HfCl4(ads) on dehydrated amorphous SiO2, 1.4 free OH per 100 Å², strained Si exposed, coverage 0.69 per nm², reacted: split into HfCl3 (on O) and Cl (on Si), 1 Hf-Cl bond opened by RPBE-D3//r2SCAN+rVV10 (remark: the same calculation in r2SCAN+rVV10 missed its lab check; one small patch, and a learned potential made the glass; the surface is metastable, as it has a lower form; other products may be lower) → ΔE_ads, reactive, from the gas phase (exothermic < 0) -2.73 eV
MoO2Cl2 adsorbed on Si(100)-(2×1) with one OH and one H per dimer, all OH on the same side of the row, coverage 0.85 per nm², reacted: 1 of its O on 1 Si, its Mo on 1 Si, inserted into a surface bond, and in the surface 1 Si-Si bond opened by HSE06-D3//r2SCAN+rVV10 (remark: not checked against measurements; other products may be lower) → ΔE_ads, reactive, from the gas phase (exothermic < 0) -1.59 eV
XeF2 adsorbed on fluorinated monoclinic HfO2(001) with 7.6 bridging F per nm², coverage 0.95 per nm², reacted: split into Xe (unbound) and 2 × F (on Hf), 2 Xe-F bonds opened by ωB97M-V//r2SCAN+rVV10 (remark: not checked against measurements; one of several forms of this termination; the surface is metastable, as it has a lower form; other products may be lower) → ΔE_ads, reactive, from the gas phase (exothermic < 0) -1.54 eV